Formula  Symmetry  Functional  Remark  Result
BaSrPd2P2  P-3m1  PET-OMat-S (machine-learned potential)  -  elastic constant C44 25.84 GPa; Poisson's ratio (Hill average) 0.329; longitudinal speed of sound in a polycrystal 4.203 km/s; transverse speed of sound in a polycrystal 2.120 km/s; elastic Debye temperature 246.6 K
ZrVNbN3  P3m1  MACE-MPA-0 (machine-learned potential)  -  elastic constant C44 128.0 GPa; Poisson's ratio (Hill average) 0.334; longitudinal speed of sound in a polycrystal 7.182 km/s; transverse speed of sound in a polycrystal 3.589 km/s; elastic Debye temperature 544.3 K
Cd2Be2SSe3  P3m1  SevenNet-0 (machine-learned potential)  -  elastic constant C44 13.90 GPa; Poisson's ratio (Hill average) 0.354; longitudinal speed of sound in a polycrystal 4.221 km/s; transverse speed of sound in a polycrystal 2.007 km/s; elastic Debye temperature 238.3 K
ScHfN  P-6m2  PET-OMAD-S (machine-learned potential)  -  elastic constant C44 41.13 GPa; Poisson's ratio (Hill average) 0.263; longitudinal speed of sound in a polycrystal 4.954 km/s; transverse speed of sound in a polycrystal 2.810 km/s; elastic Debye temperature 376.1 K
Fe4Pt5  I4/mmm  EAM (force field)  doubtful: the cell is unstable against strain in DFT  elastic constant C44 92.22 GPa; Poisson's ratio (Hill average) 0.372; longitudinal speed of sound in a polycrystal 4.217 km/s; transverse speed of sound in a polycrystal 1.905 km/s; elastic Debye temperature 271.8 K
Ti4Ag3Hg  I4/mmm  MACE-MPA-0 (machine-learned potential)  -  elastic constant C44 71.86 GPa; Poisson's ratio (Hill average) 0.349; longitudinal speed of sound in a polycrystal 4.372 km/s; transverse speed of sound in a polycrystal 2.107 km/s; elastic Debye temperature 271.4 K
ZrNbMoIr  F-43m  HSE06  -  elastic constant C44 87.09 GPa; Poisson's ratio (Hill average) 0.291; longitudinal speed of sound in a polycrystal 5.707 km/s; transverse speed of sound in a polycrystal 3.098 km/s; elastic Debye temperature 401.4 K
MoPt2Ni  P4/mmm  PBEsol  doubtful: differences from other cells or methods may come from unequal k-meshes, smearings or other settings  elastic constant C44 155.1 GPa
Rb2AuI  R-3m  SevenNet-l3i5 (machine-learned potential)  -  elastic constant C44 6.39 GPa; Poisson's ratio (Hill average) 0.359; longitudinal speed of sound in a polycrystal 1.827 km/s; transverse speed of sound in a polycrystal 0.857 km/s; elastic Debye temperature 78.66 K
In4Al3Sb3As4  R3m  PET-OMat-S (machine-learned potential)  -  elastic constant C44 22.32 GPa; Poisson's ratio (Hill average) 0.278; Vickers hardness (empirical estimate) 3.703 GPa; longitudinal speed of sound in a polycrystal 4.072 km/s; transverse speed of sound in a polycrystal 2.257 km/s; elastic Debye temperature 241.7 K
YCoIrGe2  I-4m2  PET-OMat-S (machine-learned potential)  -  elastic constant C44 69.11 GPa; Poisson's ratio (Hill average) 0.284; longitudinal speed of sound in a polycrystal 4.872 km/s; transverse speed of sound in a polycrystal 2.677 km/s; elastic Debye temperature 345.7 K
SrCaO2  R-3m  PET-OMat-S (machine-learned potential)  -  elastic constant C44 62.72 GPa; Poisson's ratio (Hill average) 0.229; longitudinal speed of sound in a polycrystal 6.446 km/s; transverse speed of sound in a polycrystal 3.820 km/s; elastic Debye temperature 501.4 K
CaMgAgEu  F-43m  HSE06  not the ground state  elastic constant C44 15.08 GPa; largest spin moment on one atom 7.127 μB; Poisson's ratio (Hill average) 0.301; longitudinal speed of sound in a polycrystal 2.982 km/s; transverse speed of sound in a polycrystal 1.591 km/s; elastic Debye temperature 169.2 K
TiNiPd2  P4/mmm  EAM (force field)  -  elastic constant C44 60.85 GPa; Poisson's ratio (Hill average) 0.365; longitudinal speed of sound in a polycrystal 4.577 km/s; transverse speed of sound in a polycrystal 2.110 km/s; elastic Debye temperature 288.2 K
NiAlO3  R-3  PBEsol  -  elastic constant C44 38.55 GPa; largest spin moment on one atom 0.788 μB
MoTaO4  P-421m  PBEsol  -  elastic constant C44 112.5 GPa; Poisson's ratio (Hill average) 0.316; longitudinal speed of sound in a polycrystal 7.137 km/s; transverse speed of sound in a polycrystal 3.706 km/s; elastic Debye temperature 550.6 K
Ga5As4Sb  I-4m2  GFN1-xTB (tight binding)  -  elastic constant C44 32.75 GPa; Poisson's ratio (Hill average) 0.296; Vickers hardness (empirical estimate) 4.005 GPa; longitudinal speed of sound in a polycrystal 4.234 km/s; transverse speed of sound in a polycrystal 2.280 km/s; elastic Debye temperature 258.9 K
LaTi2Al4  I4/mmm  MACE-MPA-0 (machine-learned potential)  -  elastic constant C44 45.65 GPa; Poisson's ratio (Hill average) 0.257; longitudinal speed of sound in a polycrystal 5.814 km/s; transverse speed of sound in a polycrystal 3.327 km/s; elastic Debye temperature 411.5 K
CsNa2As  Fm-3m  PBEsol  -  elastic constant C44 1.82 GPa; Poisson's ratio (Hill average) 0.388
Mo2IrNi  I4/mmm  PET-OMat-S (machine-learned potential)  -  elastic constant C44 156.7 GPa; Poisson's ratio (Hill average) 0.315; longitudinal speed of sound in a polycrystal 5.643 km/s; transverse speed of sound in a polycrystal 2.934 km/s; elastic Debye temperature 404.8 K
BaInGeH  P3m1  PET-OMAD-S (machine-learned potential)  -  elastic constant C44 32.95 GPa; Poisson's ratio (Hill average) 0.213; longitudinal speed of sound in a polycrystal 3.617 km/s; transverse speed of sound in a polycrystal 2.183 km/s; elastic Debye temperature 252.2 K
RbGaGe  P63/mmc  PBEsol  -  elastic constant C44 12.53 GPa; Poisson's ratio (Hill average) 0.207; longitudinal speed of sound in a polycrystal 3.795 km/s; transverse speed of sound in a polycrystal 2.306 km/s; elastic Debye temperature 245.9 K
Ti3RuPd4  P4/mmm  MACE-MPA-0 (machine-learned potential)  -  elastic constant C44 61.46 GPa; Poisson's ratio (Hill average) 0.358; longitudinal speed of sound in a polycrystal 4.983 km/s; transverse speed of sound in a polycrystal 2.344 km/s; elastic Debye temperature 315.9 K
LaRuIrB2  I-4m2  PET-OMat-S (machine-learned potential)  -  elastic constant C44 37.81 GPa; Poisson's ratio (Hill average) 0.259; longitudinal speed of sound in a polycrystal 4.840 km/s; transverse speed of sound in a polycrystal 2.761 km/s; elastic Debye temperature 363.3 K